{"compound": "BaSrHfS4", "space_group": "Cmmm", "system": "+0.5% biaxial strain in the (001) plane", "method": "DFT-PBEsol", "remark": "doubtful", "conduction-band effective mass [m_e]": 0.23}
{"compound": "Au2MgSiS3Se", "space_group": "Cm, #8", "method": "PBEsol+D3(BJ)", "conduction-band effective mass [m_e]": 0.44}
{"compound": "BaLuCuS2Se", "space_group": "Cmcm", "system": "on the lattice of BaLaCuS2Se", "method": "DFT (r2SCAN)", "conduction-band effective mass [m_e]": 0.58}
{"compound": "Ba4SnGe3O12", "space_group": "P1, #1", "system": "+1% biaxial strain in the (001) plane", "method": "DFT (r2SCAN)", "conduction-band effective mass [m_e]": 0.54}
{"compound": "MgZrIrIn", "space_group": "F-43m, #216", "method": "DFT (LDA)", "conduction-band effective mass [m_e]": 1.03}
{"compound": "CaMn3SiGe3O12", "space_group": "R-3, #148", "method": "LDA+U", "remark": "not the ground state", "conduction-band effective mass [m_e]": 0.39}
{"compound": "BN", "space_group": "Fmm2, #42", "system": "+3% shear strain between [100] and [010]", "method": "N12-SX", "conduction-band effective mass [m_e]": 0.46}
{"compound": "C8H10N2", "space_group": "P21/c, #14", "method": "TASK", "remark": "doubtful: the result may have an error that comes from the set-up or the analysis", "conduction-band effective mass [m_e]": 1.85}
{"compound": "RbCrTe2O8", "space_group": "P-3, #147", "method": "r2SCAN+SOC", "conduction-band effective mass [m_e]": 0.61}
{"compound": "CdMg3Se2Te2", "space_group": "R3m, #160", "method": "DFT (r2SCAN)", "conduction-band effective mass [m_e]": 0.19}
{"compound": "Ga3AlTeSe3", "space_group": "P3m1, #156", "system": "at 4 GPa", "method": "rev-vdW-DF2", "conduction-band effective mass [m_e]": 0.36}
{"compound": "Cs6BiSbS6", "space_group": "R3m, #160", "method": "DFT (LDA)", "conduction-band effective mass [m_e]": 0.59}
{"compound": "Cd2Ge3O8", "space_group": "C2/m, #12", "method": "DFT-PBEsol", "conduction-band effective mass [m_e]": 0.23}
{"compound": "Cs2KYBr6", "space_group": "Fm-3m, #225", "system": "+1.2% biaxial strain in the (001) plane", "method": "hybrid DFT (HSE06)", "remark": "doubtful: two programs disagree under PBEsol", "conduction-band effective mass [m_e]": 0.38}
{"compound": "C4H11NO2", "space_group": "P21/c, #14", "method": "r2SCAN+D4", "conduction-band effective mass [m_e]": 1.14}
{"compound": "C6H3Cl3", "space_group": "C2/c, #15", "system": "at 4 GPa", "method": "DFT (LDA)", "conduction-band effective mass [m_e]": 2.29}
{"compound": "PbMgSe2", "space_group": "Pmc21, #26", "method": "DFT-PBEsol", "conduction-band effective mass [m_e]": 0.50}
{"compound": "SrLu2HfO6", "space_group": "R-3, #148", "system": "on the lattice of SrLa2HfO6", "method": "DFT-PBEsol", "conduction-band effective mass [m_e]": 0.42}
{"compound": "RbScTe2", "space_group": "R-3m, #166", "method": "DFT (r2SCAN)", "conduction-band effective mass [m_e]": 0.66}
{"compound": "Al4Se3S", "space_group": "P3m1, #156", "method": "DFT (LDA)", "conduction-band effective mass [m_e]": 0.64}
{"compound": "Ba3GeSe4", "space_group": "P4/mmm, #123", "system": "on the lattice of Ba3GeS4", "method": "DFT (r2SCAN)", "conduction-band effective mass [m_e]": 0.22}
{"compound": "Ac2O3", "space_group": "P-3m1, #164", "system": "-1% biaxial strain in the (0001) plane", "method": "DFT (r2SCAN)", "conduction-band effective mass [m_e]": 0.33}
{"compound": "Hg6TeS3Se2", "system": "atomically thin sheet, +1.6% biaxial strain in its plane", "method": "DFT-PBEsol", "conduction-band effective mass [m_e]": 0.21}
{"compound": "La2GeBr2", "space_group": "R-3m", "method": "DFT (LDA)", "conduction-band effective mass [m_e]": 0.35}
{"compound": "RbLiCdSe2", "space_group": "I-4m2, #119", "method": "DFT (LDA)", "conduction-band effective mass [m_e]": 0.16}
{"compound": "fcc Ar", "method": "r2SCAN+D3(BJ)", "conduction-band effective mass [m_e]": 0.57, "experiment": "electron mass 0.45 m_e (solid, from Wannier series of methyl iodide impurity, impurity absorption spectra)"}
{"compound": "AlVO4", "space_group": "I41/amd, #141", "method": "DFT-PBEsol", "conduction-band effective mass [m_e]": 2.73}
{"compound": "C7H16F3NO3S", "space_group": "P-1, #2", "method": "rVV10", "conduction-band effective mass [m_e]": 1.17}
{"compound": "Sn2SeTe", "system": "atomically thin sheet, -1% biaxial strain in its plane", "method": "DFT-PBEsol", "remark": "doubtful", "conduction-band effective mass [m_e]": 0.08}
{"compound": "CGa4Cl6O", "space_group": "R3m", "method": "rVV10", "conduction-band effective mass [m_e]": 1.55}
{"compound": "Tl2SCl4Br2", "space_group": "I4/mmm", "method": "DFT (r2SCAN)", "conduction-band effective mass [m_e]": 0.49}
{"compound": "rhodochrosite (MnCO3)", "space_group": "R-3c", "system": "+2% uniaxial strain along [0001], other dimensions held", "method": "DFT (LDA)", "remark": "doubtful", "conduction-band effective mass [m_e]": 1.70}